Calculated properties

formula & space group & case & theory & remark & result \\
\hline
SiH$_3$N(CH$_3$)$_2$(ads) → N(CH$_3$)$_2$(ads) + SiH$_3$(ads) on NbSi$_2$(10-12) (Si termination, Si precoverage 13.7 nm⁻²) & - & 1.53 nm² surface supercell & r2SCAN+rVV10//rev-vdW-DF2 & not checked against measurements; the surface itself rearranges; the layer rearranges into a higher form than its reference, and a lower one may exist; the layer has a lower arrangement that the search missed & energy change of the surface reaction, each species adsorbed on its own -0.57 eV \\
the gas-phase ligand exchange SiH(N(CH3)2)3 + GeH4 → SiH2(N(CH3)2)2 + GeH3N(CH3)2 & - & - & ωB97M-V//ωB97X-D3(BJ) & not checked against measurements & heat of reaction ΔH at 298 K 76.2 kJ mol⁻¹; ΔG of reaction at 100 °C and 1 bar 60.6 kJ mol⁻¹; ΔG of reaction at 200 °C and 1 bar 56.1 kJ mol⁻¹; ΔG of reaction at 300 °C and 1 bar 51.5 kJ mol⁻¹; ΔG of reaction at 400 °C and 1 bar 46.8 kJ mol⁻¹ \\
bare 4H-SiC(11-20) & - & etch step CCl4(g) → CCl3 (on 1 Si) + Cl (on 1 Si), where the CCl3 is held only through its Cl, with no bond from its C to the surface (CCl4 breaking its C-Cl bond), 1.07 nm² cell & transition-state theory on HSE06-D3(BJ)//r2SCAN+rVV10 & not checked against measurements & log10 of the first-order rate constant in s⁻¹ for reaction of the adsorbed reactant at 25 °C 8.9; log10 of the first-order rate constant in s⁻¹ for reaction of the adsorbed reactant at 250 °C 10.6; log10 of the first-order rate constant in s⁻¹ for reaction of the adsorbed reactant at 600 °C 11.5 \\
Ho-substituted polar orthorhombic ZrO$_2$ with Ho on 12.5% of cation sites and 3.12% of the O sites vacant to compensate it & - & fully relaxed, single Zr$_{28}$Ho$_4$O$_{62}$ SQS & hybrid DFT (HSE06) & not checked against measurements; a more distorted form of the stress-free polar phase is lower & a 5.284 angstrom; lattice constant b 5.100 angstrom; cell parameter c 5.152 angstrom \\
oxygen vacancy near the a-La$_2$O$_3$/a-HfO$_2$ interface & - & 2.3 Å deep in the a-La$_2$O$_3$ layer measured from interface 1, bonded to 4 La & hybrid DFT (HSE06) & one site in one model; a metastable level; the glass itself may hold the carrier; includes a wider rearrangement of the stack; a lower structure may be missing; this method missed its lab check; includes rebonding & vertical charge transition level above the VBM of amorphous La$_2$O$_3$ (charge +2 → +1) 4.76 eV; E$_{rel}$ (q: +2 → +1, after the vertical transition) 0.92 eV; vertical charge transition level above the VBM of amorphous La$_2$O$_3$ (charge +1 → +2) 2.66 eV; E$_{rel}$ (q: +1 → +2, after the vertical transition) 1.18 eV; offset ΔQ of the potential energy minima in the configuration coordinate diagram, +2/+1 8.6 amu^½ Å \\
hexagonal lanthanum sesquioxide & P-3m1, trigonal & fluorine at the oxygen position (FO), 6-coordinate O site, mean O–La bond length 2.73 Å, spin-only moments 1 μB (charge 0) and 0 μB (charge -1), charge -1 in a higher-lying local minimum & hybrid DFT (HSE06) & from an extrapolated curve; such barriers missed their lab check, and real ones can be far lower & ΔE$_b$ for e⁻ capture (Marcus), initial charge state 0 0.08 eV \\
Zn_i in amorphous MgSiO$_3$ & - & charge +1, Fermi level at the gap centre, ⟨lowest-energy site⟩ averaged over the simulation cells & DD-PBE0 on r2SCAN geometries & not checked against measurements; a learned potential made the glass & solution energy with a gas-phase Zn atom as reference -0.89 eV \\
reaction Ru(acac)2(CO)$_2$* → Ru(CH$_3$C(O)CHC(CH$_2$)O)(acac)(CO)$_2$* + H* on Ru(0001) precovered with 7.5 O per nm² & - & 1.59 nm² cell, acac: acetylacetonate & optB88-vdW//rev-vdW-DF2 & the same calculation in rev-vdW-DF2 missed its lab check on clean surfaces' barriers; any barrier to entering the layer is left out & apparent activation energy relative to the gas-phase reactant -1.77 eV \\
vanadium on In's site in free-standing monolayer InSe & - & - & r2SCAN+rVV10 & - & stable defect charge q (E$_F$ = midgap) 0.00 e \\
diamond cubic elemental silicon & Fd-3m, cubic & chromium-gold pair (Cr$_{\mathrm{i}}$–Au$_{\mathrm{Si}}$), net spin moment: 3 μB for charge 0, 4 μB for charge -1 & HISS & such values missed their lab check & emission FWHM at 0 K for electron capture in charge state 0 0.09 eV; free-to-bound emission linewidth at 0 K (hole capture in charge state -1) 0.11 eV \\
gas-phase ion-pair formation e⁻ + InCp3 → InCp2⁺ (rearranged) + Cp⁻ + e⁻ & - & - & ωB97M-V//ωB97X-D3(BJ) & not checked against measurements & minimum energy thermochemically required for the reaction at 0 K 6.46 eV \\
amorphous Ta$_2$O$_5$ with 4.7 OH groups/nm² & - & Cl atom (in AlCl; bonded to Al) of the adsorbed product of the step O-H* + O-AlMeCl* → (O)2AlCl* + CH4 (earlier: AlMe2Cl monomer binds at O-H and loses Me as CH4), adsorbed at a surface density of 0.79 × 10¹⁴ per cm² & r2SCAN ΔSCF on r2SCAN+rVV10 geometries & not checked against measurements; one small patch, and a learned potential made the glass; the surface is metastable, as it has a lower form; the product may have lower forms & core-level Cl 2p3/2 binding-energy shift relative to Cl bonded to Al in gaseous AlMe2Cl -1.14 eV; initial-state part of the Cl 2p3/2 shift (relative to Cl bonded to Al in gaseous AlMe2Cl) -0.15 eV; final-state (screening) part of the Cl 2p3/2 shift (relative to Cl bonded to Al in gaseous AlMe2Cl) -0.99 eV \\
surface reaction Co(CH$_3$CH(CH$_2$)NC(CH$_3$)NCH(CH$_3$)CH$_3$)(ads) → Co(ads) + CH$_3$CH(CH$_2$)NC(CH$_3$)NCH(CH$_3$)CH$_3$(ads) on CoAl(110), Al/Co-terminated & - & - & harmonic transition-state theory on optB88-vdW//rev-vdW-DF2 & the same calculation in rev-vdW-DF2 missed its lab check on barriers; the program warned about an electronic state; the barrier may be far too high, as the path may not begin at the reactant's lowest pose & log10 k$_{fwd}$ (s⁻¹) at 200 °C 4.2; log10 k$_{fwd}$ (s⁻¹) at 300 °C 5.7; log10 k$_{fwd}$ (s⁻¹) at 400 °C 6.7; 300 °C reverse rate constant per site at unit coverages, log10(k/s⁻¹) 3.3 \\
the aqueous equilibrium [Te(C3H2O4)(OH)5]⁻ + C3H4O4 ⇌ [TeO(C3H3O4)2(OH)3]⁻ + H2O & - & ligand, in any protonation state: malonate & LC-ωPBE-D3(BJ)/SMD//B3LYP-D4 with no outer waters & not checked against measurements, and ωB97M-V/SMD's mean absolute error on binding constants is 9.3 log units & log K value for the reaction at 25 °C -6.0 \\
Cu & Fm-3m & randomly placed Sb atoms on Cu sites, 2.9 per 100 lattice sites & DFT-PBEsol & - & minimum Sb–Sb nearest-neighbor distance 2.97 angstrom; closest Sb···Cu contact 2.51 angstrom; minimum Cu–Cu nearest-neighbor distance 2.40 angstrom \\
H-decorated O vacancy near the interface of amorphous La$_2$O$_3$ on amorphous SiO$_2$ & - & within non-crystalline SiO$_2$, 0.3 Å from interface no. 1 & hybrid DFT (HSE06) & one site in one model & total spin moment in charge state 0 1 Bohr magnetons; shortest bond length of the H atom, to Si, charge state 0 1.495 angstrom; intrinsic atomic orbital (IAO) partial charge of H in charge state 0 -0.24 e; largest Hirshfeld-projected spin on any one atom, an La atom, charge state 0 0.31 Bohr magnetons \\
amorphous In-Ga-O with In:Ga = 2:1 & - & In atom (neighbours O at 2.08, 2.09, 2.14 and 2.19 Å; H at 1.83 Å; nearest metal In at 3.29 Å; 1.83 Å from the defect) at two interstitial H from a split H2 (charge 0; as one H on metal and a hydroxyl; the metals nearest to either H are In at 1.8 Å, Ga at 2.6 Å, In at 2.7 Å, In at 2.7 Å and In at 2.8 Å) & DFT (r2SCAN) & not checked against measurements; a learned potential made the glass; with the core hole its sign may differ & initial-state In 1s core-level shift (CLS) from the mean In binding energy in the defect-free film 0.05 eV; In 1s binding energy shift without final-state effects, relative to the same atom in the absence of the defect 0.01 eV \\
Cd substituting for Ti at the (11-21)[1-100] symmetric tilt grain boundary in hcp Ti & - & 0 K tensile test normal to the grain boundary with no lateral cell relaxation, one Cd atom for every 0.25 nm² of boundary, 36-site bicrystal model measuring 5.1 Å in its narrowest direction with a boundary every 13 Å & DFT (r2SCAN) & not checked against measurements; a lower structure of the boundary may exist; the cell's two boundaries interact; the boundary hardly binds this guest, so it's unlikely to reach this coverage; a lower magnetic state may have been missed & change in peak tensile stress relative to the pristine grain boundary -21.0 % \\
the aqueous oxidation of the Si-H bond of Si(SiH3)F2-H (a cluster model of silicon) by H2O2 with NH3 & - & 3 further explicit waters, etchant at 1 mol/L, its parts already together, multistep oxidation & LC-ωPBE-D3(BJ)/SMD//B3LYP-D4 & this method missed its lab check; the change with temperature is unreliable & log10 of the reaction rate per bond in 1/s from the Eyring equation at 80 °C with the preassociated etchant complex at 1 M -1.7 \\
bare Co(0001) & - & Cl atom (in Cl4Ta; bonded to Ta, and to Co of the surface; one of 2 alike) of the adsorbed product of the step TaCl5 → TaCl4* + Cl*, coverage 1.19 per nm² & r2SCAN ΔSCF on r2SCAN+rVV10 geometries & its lab check passed, but had no case like this; the product may have lower forms & E$_B$(Cl 2p3/2) (E$_F$ = 0, calibrated to one experimental line) 198.75 eV \\
amorphous In-Ga-O with In:Ga = 3:1 & - & In atom (bonded to 5 O; to 6 O without the defect; 3.38 Å from the defect) at interstitial H (charge -1; as a hydroxyl; nearest metals In at 2.3 Å, In at 2.4 Å, In at 2.7 Å, In at 2.9 Å and In at 2.9 Å) & DFT (r2SCAN) & not checked against measurements; a learned potential made the glass; metals trap two of the electrons, and in HSE06 such forms are almost never as stable as charge +1; without the cell's charged background, about 0.2 eV higher per unit of positive charge; with the core hole its sign may differ & initial-state In 1s core-level shift (CLS) from the mean In binding energy in the defect-free film 0.23 eV; In 1s binding energy shift without final-state effects, relative to the same atom in the absence of the defect 0.36 eV \\
gaseous NiF(dmamp) & - & name: (1-dimethylamino-2-methyl-2-propoxo)fluoronickel & G0W0@ωB97X-D3(BJ)//ωB97X-D3(BJ) & not checked against measurements & vertical ionization energy from occupied level 1 (counted from the HOMO, degenerate levels as one) 9.1 eV; vertical ionization energy from occupied level 2 (counted from the HOMO, degenerate levels as one) 9.5 eV; vertical ionization energy from occupied level 3 (counted from the HOMO, degenerate levels as one) 9.6 eV; vertical ionization energy from occupied level 4 (counted from the HOMO, degenerate levels as one) 9.7 eV; vertical ionization energy from occupied level 5 (counted from the HOMO, degenerate levels as one) 10.2 eV; vertical ionization energy from occupied level 6 (counted from the HOMO, degenerate levels as one) 10.4 eV \\
reaction Ir(cod)(Cp)* → Ir(cyclo[CCH2CH2CHCHCH2CH2CH])(Cp)* + H* on Ir(211) precovered with 5.5 H per nm² & - & 1.82 nm² cell, cod: 1,5-cyclooctadiene & harmonic transition-state theory on optB88-vdW//rev-vdW-DF2 & the same calculation in rev-vdW-DF2 missed its lab check on clean surfaces' barriers; the barrier may be far too high, as the path may not begin at the reactant's lowest pose; may be too fast, as any rise to the separated fragments isn't counted & log10 of the reactive sticking probability at 300 °C, assuming no blocking by the layer 0.0 \\
the reaction Ti(CH3)Cl3* + SiI3* → Ti(CH3)Cl2* + SiClI3* on Si/Ti-terminated C54-TiSi2(131) (axes a < b < c) & - & - & harmonic transition-state theory on optB88-vdW//rev-vdW-DF2 & the same calculation in rev-vdW-DF2 missed its lab check on barriers; the barrier may be far too high, as the top wasn't joined to the reactant; no saddle, as the path falls straight to the products; a reactant or product has no intact minimum & log10 of the forward reaction rate per site in s⁻¹ at unit coverages and 200 °C -6.0; log10 of the forward reaction rate per site in s⁻¹ at unit coverages and 300 °C -2.7; log10 of the forward reaction rate per site in s⁻¹ at unit coverages and 400 °C -0.3 \\
cubic boron monoarsenide & - & carbon-carbon pair (CAs–CAs), charge 0, atom: C with 4 B at 1.59 to 1.79 Å, part of the defect & HSE06 ΔSCF on r2SCAN geometries & such values missed their lab check; one k-point can split like atoms by about 0.3 eV & C 1s XPS chemical shift vs. C on the As site (q = -1) 0.57 eV \\
indium monophosphide & F-43m, cubic & periodically ordered alloy containing 1 C_P per 8 P lattice sites, F-43m In$_8$P$_7$C cell, zero net charge, (111)[11-2] shear deformation with all other strains free to relax & DFT-PBEsol & not checked against measurements; earlier instabilities weren't tested & ideal shear strength (first maximum of the true stress) 3.66 GPa; engineering shear strain at peak shear stress 31.5 %; solute-induced relative change in the ideal shear strength (ISS) of the host -7.9 % \\
3L-MoSe$_2$ with the stacking sequence AbA CaC AcA & - & anion positions in capital letters, lowest atomic plane first & rev-vdW-DF2 & not checked against measurements; sensitive to the choice of valence shells & layer-layer binding energy per vdW interface 22.77 meV Å⁻² \\
the aqueous oxidation of the Si-Si bond of SiH3-SiH3 (a cluster model of silicon) by H2O2 & - & 1 further explicit water, etchant at 1 mol/L, one-step oxidation & DLPNO-CCSD(T)/CBS//B3LYP-D4 plus ωB97M-V/SMD solvation & this method missed its lab check & effective activation Gibbs energy at 25 °C (maximum rise above the lowest preceding minimum, reactants included) 145.1 kJ mol⁻¹; log10 of the pseudo-first-order Eyring rate constant per bond in s⁻¹ at 25 °C and 1 mol/L etchant -12.6 \\
the reaction 2 WOCl4(g) → W(s) + WO2Cl2(g) + 3 Cl2(g) & - & - & optB88-vdW//rev-vdW-DF2 & this method missed its lab check, putting depositions too far uphill & electronic energy change of the reaction, ΔE 7.30 eV; thermodynamic driving force as ΔG of reaction at 200 °C, each gas at 1 bar 5.92 eV; thermodynamic driving force as ΔG of reaction at 300 °C, each gas at 1 bar 5.66 eV; thermodynamic driving force as ΔG of reaction at 400 °C, each gas at 1 bar 5.39 eV \\
lithium- and silicon-codoped wurtzite GaN, with 2.08% and 4.17% of cation sites occupied, respectively & - & fully relaxed, single Ga$_{45}$Si$_2$LiN$_{48}$ SQS & HSE06 on r2SCAN+rVV10 geometries & this method missed its lab check & computed VBM–CBM gap (counting any defect levels) 2.87 eV \\
F-terminated m-HfO$_2$(-111) (18.3 F nm⁻²) & - & C atom (bonded to 4 C) of intact adsorbed dicobalt hexacarbonyl tert-butylacetylene, adsorbed at a surface density of 0.76 × 10¹⁴ per cm² & r2SCAN ΔSCF on r2SCAN+rVV10 geometries & not checked against measurements; the surface is metastable, as it has a lower form; a bond of the surface opens & initial-state part of the C 1s shift (relative to C bonded to 4 C in gaseous CCTBA) 0.79 eV \\
hexagonal gallium mononitride & - & zinc-silicon pair (ZnGa–SiGa), charge 0, C1 symmetry, local vibrational mode: the 7th highest of 8, in a phonon gap & DFT (r2SCAN) & its lab check passed, but had no case like this & harmonic vibrational frequency 397 cm⁻¹; harmonic vibrational frequency with silicon-30 substituted for the defect's silicon-28 atom 391 cm⁻¹ \\